DFT results

With r2SCAN meta-GGA, we obtain for H_i in a-In-Ga-Mg-O (In:Ga:Mg = 1:1:1) (charge: +1, species: hydroxyl, metal neighbors of O: Mg 2.01 Å, In 2.13 Å, Mg 2.22 Å, H to next O: 1.79 Å) (remark: a learned potential made the glass; this method's wavenumbers just missed their lab check) an O-H stretching vibration wavenumber without anharmonic correction of 3352 cm-1, a R_O-H of 0.984 Å and a Bader charge on H of 0.61 e.
Calculations on H_i defect in amorphous Sn-Zn oxide, cation ratio Sn:Zn = 1:2 (q = +1, O–H group with O–Zn = 2.00, 2.00, 2.09 Å and H···O = 1.64 Å to the next O) with r2SCAN meta-GGA (remark: a learned potential made the glass; this method's wavenumbers just missed their lab check) yield an O-H stretching vibration wavenumber without anharmonic correction of 3022 cm-1, a R_O-H of 1.001 Å and a Bader charge on H of 0.61 e.
With r2SCAN meta-GGA, we obtain for interstitial H in amorphous In-W oxide (In:W = 5:1) (charge -1, as a hydroxyl whose O is bonded to In at 2.16 Å, In at 2.19 Å, In at 2.51 Å, with the next O 1.96 Å from H) (remark: a learned potential made the glass; this method's wavenumbers just missed their lab check) an O-H stretching vibration wavenumber without anharmonic correction of 3525 cm-1, a R_O-H of 0.977 Å and a Bader charge on H of 0.62 e.
Calculations on H_i defect in amorphous In-Mg oxide, cation ratio In:Mg = 5:1 (-1 charge state, OH with O bonded to Mg (2.10 Å) and In×2 (2.16/2.37 Å), d(H···O) = 1.71 Å to the next O) with r2SCAN meta-GGA (remark: a learned potential made the glass; this method's wavenumbers just missed their lab check) yield an O-H stretching vibration wavenumber without anharmonic correction of 3136 cm-1, a R_O-H of 0.995 Å and a Bader charge on H of 0.61 e.
Calculations on interstitial H in amorphous In-Ga-Sn-Zn oxide (In:Ga:Sn:Zn = 2:1:1:2) (charge +1, as a hydroxyl whose O is bonded to Zn at 2.07 Å, In at 2.27 Å, In at 2.27 Å, with the next O 2.02 Å from H) with r2SCAN meta-GGA (remark: a learned potential made the glass; this method's wavenumbers just missed their lab check) yield an O-H stretching vibration wavenumber without anharmonic correction of 3435 cm-1.
With r2SCAN meta-GGA, we obtain for H_i in a-In-Hf-Zn-O (In:Hf:Zn = 3:1:2) (charge state -1, hydroxyl group, bonds O–Zn 1.97 Å, O–In 2.30 Å, O–Hf 2.32 Å, nearest H···O contact 1.8 Å) (remark: a learned potential made the glass; this method's wavenumbers just missed their lab check) an O-H stretching vibration wavenumber without anharmonic correction of 3314 cm-1, a R_O-H of 0.986 Å and a Bader charge on H of 0.60 e.
With r2SCAN meta-GGA, we obtain for H_i defect in amorphous Sn-Zn oxide, cation ratio Sn:Zn = 1:1 (+1 charge, hydroxyl H on an O linked to Zn at 2.05, 2.12 Å and Sn at 2.21 Å, next O at 1.7 Å from H) (remark: a learned potential made the glass; this method's wavenumbers just missed their lab check) an O-H stretching vibration wavenumber without anharmonic correction of 3193 cm-1, a R_O-H of 0.992 Å and a Bader charge on H of 0.61 e.
With r2SCAN meta-GGA, we obtain for H_i defect in amorphous In-Nb oxide, cation ratio In:Nb = 5:1 (q = +1, O–H group with O–In = 2.16, 2.25, 2.30 Å and H···O = 1.77 Å to the next O) (remark: a learned potential made the glass; this method's wavenumbers just missed their lab check) an O-H stretching vibration wavenumber without anharmonic correction of 3276 cm-1, a R_O-H of 0.989 Å and a Bader charge on H of 0.62 e.
Calculations on H_i in a-Ga-Sn-Zn-O (Ga:Sn:Zn = 1:2:4) (charge +1, hydroxyl configuration, O coordinated to Zn at 1.97 Å and Sn at 2.07 Å, second-nearest O to H at 1.87 Å) with r2SCAN meta-GGA (remark: a learned potential made the glass; this method's wavenumbers just missed their lab check) yield an O-H stretching vibration wavenumber without anharmonic correction of 3519 cm-1, a R_O-H of 0.975 Å and a Bader charge on H of 0.61 e.
With r2SCAN meta-GGA, we obtain for interstitial H in amorphous Al-Sn-Zn oxide (Al:Sn:Zn = 1:2:4) (charge +1, as a hydroxyl whose O is bonded to Zn at 2.02 Å, Sn at 2.17 Å, Sn at 2.28 Å, with the next O 1.61 Å from H) (remark: a learned potential made the glass; this method's wavenumbers just missed their lab check) an O-H stretching vibration wavenumber without anharmonic correction of 2832 cm-1, a R_O-H of 1.012 Å and a Bader charge on H of 0.63 e.
With r2SCAN meta-GGA, we obtain for H_i in a-SnO2 (charge -1, hydroxyl O bonded to Sn at 2.09 and 2.21 Å, next O at 1.47 Å from H) (remark: a learned potential made the glass; this method's wavenumbers just missed their lab check) an O-H stretching vibration wavenumber without anharmonic correction of 2433 cm-1, a R_O-H of 1.035 Å and a Bader charge on H of 0.63 e.
Calculations on interstitial H in amorphous In-Mg-Zn oxide (In:Mg:Zn = 3:1:2) (charge +1, as a hydroxyl whose O is bonded to In at 2.18 Å, In at 2.19 Å, Mg at 2.38 Å, with the next O 1.64 Å from H) with r2SCAN meta-GGA (remark: a learned potential made the glass; this method's wavenumbers just missed their lab check) yield an O-H stretching vibration wavenumber without anharmonic correction of 3056 cm-1, a R_O-H of 0.997 Å and a Bader charge on H of 0.59 e.
With r2SCAN meta-GGA, we obtain for H_i defect in amorphous In-Sc oxide, cation ratio In:Sc = 5:1 (q = -1, O–H group with O–Sc = 2.13, 2.15, 2.57 Å and H···O = 1.61 Å to the next O) (remark: a learned potential made the glass; this method's wavenumbers just missed their lab check) an O-H stretching vibration wavenumber without anharmonic correction of 2873 cm-1, a R_O-H of 1.007 Å and a Bader charge on H of 0.61 e.
With r2SCAN meta-GGA, we obtain for interstitial H in amorphous In-Ti oxide (In:Ti = 5:1) (charge +1, as a hydroxyl whose O is bonded to In at 2.21 Å, In at 2.25 Å, with the next O 1.96 Å from H) (remark: a learned potential made the glass; this method's wavenumbers just missed their lab check) an O-H stretching vibration wavenumber without anharmonic correction of 3534 cm-1, a R_O-H of 0.975 Å and a Bader charge on H of 0.57 e.
Calculations on interstitial H in amorphous Ga-Sn oxide (Ga:Sn = 1:1) (charge -1, as a hydroxyl whose O is bonded to Sn at 2.01 Å, Sn at 2.13 Å, with the next O 1.8 Å from H) with r2SCAN meta-GGA (remark: a learned potential made the glass; this method's wavenumbers just missed their lab check) yield an O-H stretching vibration wavenumber without anharmonic correction of 3490 cm-1, a R_O-H of 0.978 Å and a Bader charge on H of 0.61 e.
Calculations on interstitial H in amorphous In-Sn oxide (In:Sn = 5:1) (charge -1, as a hydroxyl whose O is bonded to In at 2.22 Å, In at 2.22 Å, In at 2.49 Å, with the next O 1.59 Å from H) with r2SCAN meta-GGA (remark: a learned potential made the glass; this method's wavenumbers just missed their lab check) yield an O-H stretching vibration wavenumber without anharmonic correction of 2796 cm-1, a R_O-H of 1.012 Å and a Bader charge on H of 0.60 e.